Calculated properties

r2SCAN gives monoclinic W$_{5}$Mo$_{5}$Nb$_{2}$ [P2/c, monoclinic] a minimum first-shell coordination distance d$_{min}$ of Mo of 2.705 Å and a largest Mo–ligand distance in the first coordination shell of 2.771 Å.

r2SCAN predicts that monoclinic AlMo$_{4}$Ti [C2/m, monoclinic] has a minimum first-shell coordination distance d$_{min}$ of Mo of 2.613 Å and a largest Mo–ligand distance in the first coordination shell of 3.270 Å.

r2SCAN predicts that W5Mo7 [P2/m] has a minimum first-shell coordination distance d$_{min}$ of Mo of 2.733 Å and a largest Mo–ligand distance in the first coordination shell of 2.743 Å.

r2SCAN+rVV10 gives monoclinic Pt$_{2}$MoSe$_{5}$Te [Cm, monoclinic] a minimum first-shell coordination distance d$_{min}$ of Mo of 2.385 Å and a largest Mo–ligand distance in the first coordination shell of 3.063 Å.